With r2SCAN, we obtain for P in Si(001) at +3% strain under As at Δμ = −0.08 eV a clearing potential of -0.908 eV, a mean surface stress of 2.01 N/m, a distance to a phase boundary of 0.77 eV and a segregation energy of -0.356 eV.